Simulation summary

| Formula | Space group | System | Functional | Remark | Result | observed |
|---|---|---|---|---|---|---|
| LiCaSb | P4/nmm | +1% biaxial strain in the (001) plane | PET-OMat-S+D3(BJ) (machine-learned potential) | - | volume per atom 23.9 Å^3/atom | - |
| rutile hafnia | P4<sub>2</sub>/mnm | - | GGA-PBEsol | - | calculated minimum vertical band gap 3.847 eV | HfO2 (phase not stated): smallest direct gap 5.9 eV |
| Ga5AlN6 | Cm | - | GFN1-xTB (tight binding) | without LO-TO splitting | maximum zone-center phonon frequency (no LO-TO splitting) 511 cm^-1 | - |
| FeAlO3 | R32 | - | rigid-ion Morse (force field) | - | frequency of the lowest Γ-point optical mode (negative values denote imaginary frequencies) 227.9 cm^-1 | - |
| hexagonal Ti<sub>3</sub>Co<sub>3</sub>Ge<sub>2</sub>Si | P-6 | +2.4% uniaxial strain along [1-100] | r²SCAN | - | calculated band gap 0.00 eV | - |
| hexagonal La<sub>2</sub>Ge | P6<sub>3</sub>/mmc | - | PET-OMat-S (machine-learned potential) | - | frequency of the lowest Γ-point optical mode (negative values denote imaginary frequencies) 55.18 cm^-1 | - |
| monoclinic TiV<sub>2</sub>NbO<sub>8</sub> | C2/m | +0.8% biaxial strain in the (010) plane | GGA-PBE | - | mean density of states in a window of roughly ±0.4 eV centred on E<sub>F</sub> 0.472 states/eV per atom; degree of spin polarisation around E<sub>F</sub> 91.08 %; largest local spin magnetic moment μ<sub>spin</sub> 1.350 Bohr magnetons; elastic strain energy 1.275 meV per atom; ⟨σ<sub>∥</sub>⟩ (tension positive) 2.755 GPa | - |
| fluorite-type CoSi2 | Fm-3m | - | GGA-PBEsol | - | mean density of states in a window of roughly ±0.2 eV centred on E<sub>F</sub> 0.341 states/eV per atom; Fermi-surface average of v<sub>F</sub> 7.545 10⁵ m/s | - |